zinc oxide, N interstitial defect (N_i), charge +1, spin 1, about Cs symmetry, nucleus: Zn with 4 O at 1.91 to 2.11 Å, 2.81 Å from the atom with the most spin by r²SCAN on HSE06 geometries (remark: the isotropic part lacks core polarization) => ⁶⁷Zn isotropic hyperfine interaction A_iso 3.96 MHz, axial hyperfine parameter b(⁶⁷Zn) (where A∥ = a + 2b) 1.17 MHz
IGZO (space group P2/m), Si–Zn complex (SiGa–ZnGa), Ga and Zn ordered in rows, charge +1, spin 1/2, about C1 symmetry, nucleus: Zn with 5 O at 1.95 to 2.17 Å, part of the defect, 2.15 Å from the atom with the most spin by HSE06 hybrid DFT (remark: the isotropic part lacks core polarization) => ⁶⁷Zn isotropic hyperfine interaction A_iso -9.70 MHz, axial hyperfine parameter b(⁶⁷Zn) (where A∥ = a + 2b) 0.25 MHz